rVV10 gives a 2D form of InAl2P3 [P3m1, #156] (1L) a mean NN distance of 2.585 angstrom, a thickness d from the bottommost to the topmost atom of 11.07 angstrom and a unit-cell parameter a of 3.247 angstrom.

DFT (PBEsol) predicts that the (001) surface of Sc2GaN3 [I4/mmm] (19.7 Å film) has a mean NN distance of 2.128 angstrom, a vertical distance between the film's topmost and bottommost nuclei of 17.37 angstrom and a minimum nearest-neighbour distance of 2.087 angstrom.

DFT (PBEsol) gives the (010) surface of Ni2GaBi [Pmc21] (6.0 Å film) a mean NN distance of 2.417 angstrom, a vertical distance between the film's topmost and bottommost nuclei of 5.197 angstrom and a minimum nearest-neighbour distance of 2.319 angstrom.

r2SCAN meta-GGA predicts that the (010) TiNbB2 surface [Amm2, #38] (9.8 Å thick film) has a mean NN distance of 2.060 angstrom, a vertical distance between the film's topmost and bottommost nuclei of 8.097 angstrom and a minimum nearest-neighbour distance of 1.749 angstrom.